Crystal	System	Theory	Remark	0 K thermochemical limit for the reaction [eV]
gas-phase ion-pair formation e⁻ + MoCp2(OMe) → MoCp(OMe)⁺ + Cp⁻ + e⁻	-	ωB97M-V//ωB97X-D3(BJ)	not checked against measurements	7.45
gas-phase dissociative electron attachment e⁻ + Mo(CO)5(PMe3) → Mo(CO)5⁻ + PMe3	-	ωB97M-V//ωB97X-D3(BJ)	not checked against measurements	0.16
gas-phase dissociative electron attachment e⁻ + InCpMe2 → InMe2⁻ + Cp	-	B2GP-PLYP-D3(BJ)//ωB97X-D3(BJ)	not checked against measurements	1.46
SiO⁺ formation from gas-phase SiO2 (e⁻ + SiO2 → SiO⁺ + O + 2e⁻)	-	B2GP-PLYP-D3(BJ)//ωB97X-D3(BJ)	not checked against measurements	15.98
gas-phase dissociative electron attachment e⁻ + GeH3(NEt2) → GeH3 + NEt2⁻	-	ωB97M-V//ωB97X-D3(BJ)	not checked against measurements	2.26
electron-induced fragmentation of gas-phase RuCl into Cl⁺, a neutral ruthenium atom and 2 outgoing electrons	-	r2SCAN-D4//ωB97X-D3(BJ)	not checked against measurements; includes a large, rough spin-orbit shift; an atom's spin-orbit lowering may be too small	16.79
gas-phase dissociative electron attachment e⁻ + GeMe(vinyl) → Ge(vinyl)⁻ + CH3	-	PBE0-D3(BJ)//ωB97X-D3(BJ)	not checked against measurements	1.58
RuF2⁺ formation from gas-phase RuOF2 (e⁻ + RuOF2 → RuF2⁺ + O + 2e⁻)	-	r2SCAN-D4//ωB97X-D3(BJ)	not checked against measurements	14.68
gas-phase ion-pair formation e⁻ + Hf(NMe2)(OEt) → Hf(OEt)⁺ + NMe2⁻ + e⁻	-	r2SCAN-D4//ωB97X-D3(BJ)	not checked against measurements	9.20
gas-phase CHF2⁺ formation via e⁻ + CF3CF2CHF2 → C2F5 + CHF2⁺ + 2e⁻	parent molecule: 1,1,1,2,2,3,3-heptafluoropropane	ωB97M-V//ωB97X-D3(BJ)	-	12.53
gas-phase dissociative ionization e⁻ + InH2Et → InH2⁺ + C2H5 + 2 e⁻	-	CCSD(T)//ωB97X-D3(BJ)	not checked against measurements	9.21
NHBr⁺ formation from gas-phase NH2Br (e⁻ + NH2Br → NHBr⁺ + H + 2e⁻)	-	ωB97M-V//ωB97X-D3(BJ)	not checked against measurements; a ground state's spin is unsure	14.12
gas-phase dissociative electron attachment e⁻ + MoO(Me-amd) → Mo(Me-amd) + O⁻	Me-amd: N,N'-dimethylacetamidinato	r2SCAN-D4//ωB97X-D3(BJ)	not checked against measurements	5.75
gas-phase dissociative ionization e⁻ + YCl3(NHMe2) → YCl2(NHMe2)⁺ + Cl + 2 e⁻	-	r2SCAN-D4//ωB97X-D3(BJ)	not checked against measurements	11.10
the gas-phase dissociative ionization e⁻ + Ti(NHMe)(OMe)3 → Ti(OMe)3 + NHMe⁺ (rearranged) + 2 e⁻	-	B2GP-PLYP-D3(BJ)//ωB97X-D3(BJ)	not checked against measurements	9.24
gas-phase dissociative electron attachment e⁻ + Te(iPr)Cl → Te(iPr)⁻ + Cl	-	CCSD(T)//ωB97X-D3(BJ)	not checked against measurements	0.86